First-principles data

α-quartz SiO2 [P3221], S on O's site next to interstitial Cu by hybrid DFT (HSE06) (remark: the host may rearrange around S_O–Cu_i(-1); the host may rearrange around Cu_i(-1)) -> Eb ((S_O–Cu_i) (q = -1) from S_O (q = 0) + Cu_i (q = -1), positive means attraction) 0.62 eV
3C-silicon carbide [F-43m], Al_Si-Al_Si complex by DFT (r2SCAN) -> Eb ((Al_Si–Al_Si) (q = -2) from Al_Si (q = -1) + Al_Si (q = -1), positive means attraction) -0.47 eV
monoclinic gallium(III) oxide, Ca_Ga-C_O complex by hybrid DFT (HSE06) (remark: the host may rearrange around C_O–Ca_Ga(+3); C_O–Ca_Ga(+3) may not be converged) -> Eb ((C_O–Ca_Ga) (q = +3) from C_O (q = +4) + Ca_Ga (q = -1), positive means attraction) 1.39 eV
wurtzite gallium(III) nitride [P6_3mc], Si_Ga-Ge_Ga complex by hybrid DFT (HSE06) -> Eb ((Ge_Ga–Si_Ga) (q = +2) from Ge_Ga (q = +1) + Si_Ga (q = +1), positive means attraction) -0.53 eV
monoclinic zirconium dioxide [P2_1/c], Sr_Zr-Si_Zr complex by DFT (r2SCAN) -> Eb ((Si_Zr–Sr_Zr) (q = -2) from Si_Zr (q = 0) + Sr_Zr (q = -2), positive means attraction) 0.89 eV
o-hafnia [Pca2_1], O_i-O_i complex by hybrid DFT (HSE06) (remark: the host may rearrange around O_i(+2)) -> Eb ((O_i–O_i) (q = +2) from O_i (q = 0) + O_i (q = +2), positive means attraction) 0.39 eV
rock salt magnesia, V_Mg-V_Mg complex by hybrid DFT (HSE06) (remark: the host may rearrange around v_Mg–v_Mg(+1); a lower state of v_Mg–v_Mg(+1) may be missing) -> Eb ((V_Mg–V_Mg) (q = +1) from V_Mg (q = 0) + V_Mg (q = +1), positive means attraction) 1.27 eV
HfZrO4 [Pc], Y on Hf's site next to a vacancy of O, an ordered alloy by hybrid DFT (HSE06) (remark: the host may rearrange around Y_Hf(+1)) -> Eb (Fermi level at the host's own trapped hole's level, positive means attraction) 0.28 eV
wurtzite zinc(II) oxide [P6_3mc], In_Zn-Ag_Zn complex by DFT (r2SCAN) -> Eb ((Ag_Zn–In_Zn) (q = +1) from Ag_Zn (q = 0) + In_Zn (q = +1), positive means attraction) 0.14 eV, Eb ((Ag_Zn–In_Zn) (q = 0) from Ag_Zn (q = -1) + In_Zn (q = +1), positive means attraction) 0.48 eV
beta-silicon nitride [P6_3/m], O_i-Mg_Si complex by hybrid DFT (HSE06) (remark: the host may rearrange around Mg_Si–O_i(-4); Mg_Si–O_i(-4) may not be converged; Mg_Si–O_i can rearrange into a lower defect; the host may rearrange around O_i(-2)) -> Eb (Fermi energy at the conduction band edge, positive means attraction) -1.33 eV
HfSiO4 [I41/amd], N on O's site next to a vacancy of O by hybrid DFT (HSE06) -> Eb ((N_O–V_O) (q = +3) from N_O (q = +1) + V_O (q = +2), positive means attraction) 0.01 eV, Eb ((N_O–V_O) (q = +2) from N_O (q = 0) + V_O (q = +2), positive means attraction) 0.47 eV, Eb ((N_O–V_O) (q = +1) from N_O (q = -1) + V_O (q = +2), positive means attraction) 1.16 eV, Eb ((N_O–V_O) (q = -1) from N_O (q = -1) + V_O (q = 0), positive means attraction) 0.31 eV, Eb ((N_O–V_O) (q = -3) from N_O (q = -1) + V_O (q = -2), positive means attraction) -0.46 eV
IGZO (InGaZnO4) [P2/m], W_In-Mg_Zn complex, atomically ordered alloy by hybrid DFT (HSE06) (remark: Mg_Zn–W_In(+3) may not be converged; W_In(+3) may not be converged) -> Eb (Fermi energy at the valence band edge, positive means attraction) 0.03 eV, Eb (Fermi energy at mid-gap, positive means attraction) 0.03 eV
hexagonal La2O3 [P-3m1], Ge on La's site next to a vacancy of La by PBE0 (remark: some electrons of Ge_La–v_La(-6) may be the host's own; Ge_La–v_La(-6) may not be converged; Ge_La–v_La can rearrange into a lower defect; the host may rearrange around Ge_La–v_La(-6)) -> Eb ((Ge_La–V_La) (q = -6) from Ge_La (q = -3) + V_La (q = -3), positive means attraction) -0.72 eV
hexagonal germania, Y_Ge-N_O complex by PBE0 (remark: N_O–Y_Ge can rearrange into a lower defect; the host may rearrange around N_O–Y_Ge(+1); Y_Ge can rearrange into a lower defect) -> Eb ((N_O–Y_Ge) (q = +1) from N_O (q = +1) + Y_Ge (q = 0), positive means attraction) 2.82 eV
alpha-Al2O3 [R-3c], C on O's site next to C on O's site by hybrid DFT (HSE06) (remark: C_O–C_O(-4) may not be converged; a level of C_O–C_O may be missing) -> Eb (Fermi energy at the conduction band edge, positive means attraction) -0.28 eV
BN [F-43m], Be on B's site next to a vacancy of N by DFT (r2SCAN) (remark: v_N can rearrange into a lower defect) -> Eb ((Be_B–V_N) (q = +2) from Be_B (q = -1) + V_N (q = +3), positive means attraction) 2.42 eV, Eb ((Be_B–V_N) (q = +1) from Be_B (q = -1) + V_N (q = +2), positive means attraction) 1.90 eV, Eb ((Be_B–V_N) (q = 0) from Be_B (q = -1) + V_N (q = +1), positive means attraction) 1.35 eV, Eb ((Be_B–V_N) (q = -1) from Be_B (q = -1) + V_N (q = 0), positive means attraction) 0.83 eV
zinc-blende SiGe [F-43m], Sn on Ge's site next to a vacancy of Ge, an ordered alloy by hybrid DFT (HSE06) (remark: Sn_Ge–v_Ge(-2) can rearrange into a lower defect; Sn_Ge(0) can rearrange into a lower defect; v_Ge(-3) can rearrange into a lower defect) -> Eb (Fermi energy at the conduction band edge, positive means attraction) 0.20 eV
2H-tungsten diselenide [P6_3/mmc], Re_W-Cl_Se complex by hybrid DFT (HSE06) (remark: the donor level of Re_W is probably too deep) -> Eb (Fermi energy at the valence band edge, positive means attraction) -0.66 eV, Eb (Fermi energy at mid-gap, positive means attraction) -0.15 eV, Eb (Fermi energy at the conduction band edge, positive means attraction) 0.70 eV, Eb (neutral pair from neutral constituents, positive means attraction) 0.74 eV
bixbyite yttria, Zr_Y-Ca_Y complex by PBE0 -> Eb ((Ca_Y–Zr_Y) (q = +1) from Ca_Y (q = 0) + Zr_Y (q = +1), positive means attraction) 0.17 eV, Eb ((Ca_Y–Zr_Y) (q = 0) from Ca_Y (q = -1) + Zr_Y (q = +1), positive means attraction) 0.37 eV, Eb ((Ca_Y–Zr_Y) (q = -1) from Ca_Y (q = -1) + Zr_Y (q = 0), positive means attraction) 0.07 eV, Eb ((Ca_Y–Zr_Y) (q = -2) from Ca_Y (q = -1) + Zr_Y (q = -1), positive means attraction) -0.18 eV
wurtzite AlN [P63mc], C on N's site next to O on N's site by PBE0 -> Eb ((C_N–O_N) (q = +2) from C_N (q = +1) + O_N (q = +1), positive means attraction) -0.40 eV, Eb ((C_N–O_N) (q = +1) from C_N (q = 0) + O_N (q = +1), positive means attraction) 0.09 eV, Eb ((C_N–O_N) (q = 0) from C_N (q = -1) + O_N (q = +1), positive means attraction) 0.64 eV, Eb ((C_N–O_N) (q = -2) from C_N (q = -1) + O_N (q = -1), positive means attraction) -0.21 eV
fluorite calcium fluoride, O_F-O_F complex by hybrid DFT (HSE06) (remark: the host may rearrange around O_F(+1)) -> Eb ((O_F–O_F) (q = +2) from O_F (q = +1) + O_F (q = +1), positive means attraction) 3.87 eV, Eb ((O_F–O_F) (q = +1) from O_F (q = 0) + O_F (q = +1), positive means attraction) 3.75 eV
sinoite (disilicon dinitride oxide), H_i-V_Si complex by PBE0 (remark: the host may rearrange around v_Si–H_i(+1); v_Si can rearrange into a lower defect) -> Eb ((V_Si–H_i) (q = +1) from V_Si (q = 0) + H_i (q = +1), positive means attraction) 2.17 eV
zinc-blende InP [F-43m], O on P's site next to interstitial H by hybrid DFT (HSE06) -> Eb ((O_P–H_i) (q = +2) from O_P (q = +1) + H_i (q = +1), positive means attraction) 0.79 eV
bixbyite In2O3 [Ia-3], Zr on In's site next to interstitial H by hybrid DFT (HSE06) -> Eb ((Zr_In–H_i) (q = +2) from Zr_In (q = +1) + H_i (q = +1), positive means attraction) -0.32 eV